Crystal  System  Functional  Result
gas-phase reaction Ta(CH3)3Cl2 + CH3CH2OH → Ta(CH3CH2O)(CH3)2Cl2 + CH4  -  ωB97X-D3(BJ)  Ta-O distance (new bond in the first product) 1.85 Å; Ta-O Mayer bond order (new bond in the first product) 1.22; Hirshfeld charge on the Ta in the first product 0.68 e; H-C distance (new bond in the second product) 1.10 Å; H-C Mayer bond order (new bond in the second product) 1.00
the second intermediate in the aqueous cleavage of the Ta-O bond of TaO(OH)2-OTaO(OH)2 (a cluster model of Ta2O5) by H3PO4  2 further explicit waters, etchant at 1 mol/L, a path on which the metal first binds the new group; at this point: with the bond whole and a new group other than water on the metal  B3LYP-D4/C-PCM  Ta-O distance (bond to the leaving group) 1.981 Å